- tetragonal YTiOs (space group P4/nmm, tetragonal): PBE magnetic moment per atom 0.00 μ_B/atom
- hexagonal CaZnSb (space group P-6m2, hexagonal): r2SCAN calculated density 5.01 g cm⁻³, E_coh 2.77 eV atom⁻¹, D(EF) 0.095 per eV per atom
- monoclinic CrP2O7 (space group P21, monoclinic): r2SCAN+rVV10 maximum local magnetic moment 1.71 μ_B, Js 0.19 T, magnetic energy difference ΔE = E_other − EFM (lowest-energy other order) 5.6 meV per magnetic atom
- cubic HfCo3 (space group Pm-3m, cubic): r2SCAN maximum local magnetic moment 1.21 μ_B, Js 0.64 T, absolute value of the spin polarization at EF 94 %, magnetic energy difference ΔE = E_other − EFM (lowest-energy other order) 60 meV per magnetic atom [experiment: HfCo3 (C15, Fd-3m): saturation moment per atom = 0.09 μB]
- tetragonal Au3In2Sn4 (space group I-4m2, tetragonal): r2SCAN average volume per atom 24.7 Å³ per atom
- Cs2SbF5 (space group I4mm): HSE06 computed energy gap 6.00 eV
- Ba2Zn2Sb3As (space group I4mm): r2SCAN+rVV10 magnetic moment per atom 0.00 μ_B/atom
- trigonal RbBaAlF6 (space group P3m1, trigonal): HSE06 magnetic moment per atom 0.00 μ_B/atom